[r2SCAN meta-GGA] Ruddlesden-Popper RuBa2O4(0 0 1), O termination above Ba: direction-averaged surface stress (tensile positive) = 1.1 N/m
[r2SCAN meta-GGA] CuSnSbS4 (Imma), (101) surface, ending in half a plane of Sb over Cu: direction-averaged surface stress (tensile positive) = 0.5 N/m